Computed values

## amorphous Si3N4 with 4.3 NH2 and 4.3 NH per nm², surface N atom (bonded to 3 H and Si; donating 2 H bonds to Cl, donating an H bond to N; 0.9 Å below the adsorbate-free surface's top heavy atom) beside intact adsorbed TaCl5, coverage 0.86 per nm²
r²SCAN+rVV10 results
remark: one small patch, and a learned potential made the glass; the surface is metastable, as it has a lower form; a bond of the surface opens
shortest N–H bond length: 1.02 Å
longest N-H bond distance: 1.08 Å
interatomic distance between bonded N and Si atoms: 1.81 Å
d(H···N) of the donated H-bond: 1.65 Å
minimum d(H···A) for hydrogen bonds donated to Cl: 2.17 Å